Q: What does rev-vdW-DF2 give for hexagonal Ge2Sb2Te5 [P-3m1]?
A: The mean atomic volume is 30.1 A^3/atom.

Q: What does revTPSS give for CaCu5-type LaCu₅?
A: The mean atomic volume is 15.1 A^3/atom.

Q: What does GGA-PBE give for Lu2Ni2In [P4/mbm]?
A: The mean atomic volume is 19.1 A^3/atom.

Task: estimate the PBE+D3(BJ) result for rhombohedral InSb₃Te₆ [R3m].
Answer: mean atomic volume 31.1 A^3/atom